The reaction OH* + PhSH → SPh* + H2O (PhSH = benzenethiol) on methylated amorphous SiO2 (a model of SiOCH), with 2.8 Si-CH3 and 1.4 OH per nm² (1.45 nm² cell) was studied in r²SCAN+rVV10 (remark: one patch of a glass that a learned potential made; the slab may have a lower form), where its q_B(reacting Si, TS) from Bader charge analysis equals 3.27 e, its q_B(reacting O, TS) from Bader charge analysis equals -1.34 e, its q_B(reacting S, TS) from Bader charge analysis equals -0.47 e and its q_B(reacting H, TS) from Bader charge analysis equals 0.55 e.